| crystal | space group | method | B_0 [GPa] |
|---|---|---|---|
| LiYS2 | P-3m1 | PET-OMAD-S (machine-learned potential) | 46 |
| RbYIn2Br6 | R3 | SevenNet-0 (machine-learned potential) | 12 |